Calculated properties

PBEsol gives K2HgAs in P63/mmc (+2% biaxial strain in the (10-10) plane, other dimensions held) an average nearest-neighbour interatomic distance of 3.218 Å, a shortest K–X distance (X in the first shell) of 3.464 Å and a distance from K to its farthest first-shell neighbor of 3.619 Å.
vdW-DF-cx predicts that a nanosheet of Sn3Se5Te has a computed energy gap of 0.16 eV.
optB88-vdW gives NbMoN2 in R-3m a N(E) within ~0.2 eV of EF of 0.720 states/eV per atom and a mean carrier speed at the Fermi energy of 4.943 10⁵ m/s.
PET-OMat-S (machine-learned potential) gives HfSi4C5 in R3m a stiffness matrix element C11 of 378.6 GPa, a stiffness matrix element C12 of 99.27 GPa, a stiffness matrix element C13 of 62.48 GPa, a stiffness matrix element C33 of 455.7 GPa and a stiffness matrix element C44 of -35.83 GPa.
PET-MAD-S 1.6 (machine-learned potential) predicts that GaAl2Bi3 in P3m1 (on the lattice of GaAl2Sb3) has a stiffness matrix element C44 of 20.21 GPa.
PBE gives Ba2ScNbO6 in P4/mmm a formation energy per atom of -3.28 eV/atom.
PBEsol gives TaVFe2 in P4/mmm a formation energy per atom of -0.18 eV/atom.
LDA predicts that CoCu in P-6m2 (+1.6% biaxial strain in the (10-10) plane) has a magnetization M of 0.79 μB/atom.
BLYP predicts that Hf4Zr3Mn in Pmm2 (+1.12% shear strain between [001] and [010]) has a magnetization M of 0.42 μB/atom.
PBEsol predicts that CdZn4O5 in Cm has a computed minimum vertical band gap of 0.256 eV.
vdW-DF-cx predicts that Fe3Ni4Hg in Pmmm (-0.8% biaxial strain in the (001) plane) has a magnetization M of 1.30 μB/atom.
PBE predicts that Li2ScTa in Pmm2 (-0.75% uniaxial strain along [100]) (remark: doubtful: the average over energy may be far from the value at the Fermi level itself, and can even change the other way) has a N(E) within ~0.2 eV of EF of 0.740 states/eV per atom.
PBEsol predicts that TaCrMoC3 in P3m1 has a N(E) within ~0.2 eV of EF of 0.463 states/eV per atom, a spin polarisation in the vicinity of the Fermi level of 0.57 % and a largest local spin magnetic moment μ_spin of 1.367 Bohr magnetons.
HSE06 predicts that Pb2Zn3S4Se in R3m has a computed minimum vertical band gap of 1.579 eV.
PBE gives TiTaGe2Si2 in C2 a cell parameter a of 4.932 Å, a lattice parameter b of 8.520 Å, a c-axis length of 5.017 Å, a ρ of 7.767 g cm⁻³, an average nearest-neighbour interatomic distance of 2.596 Å and a lattice angle β of the conventional cell of 119.2 degrees.
EAM (force field) predicts that FePd3PtNi3 in P-4m2 has a K0 of 171 GPa.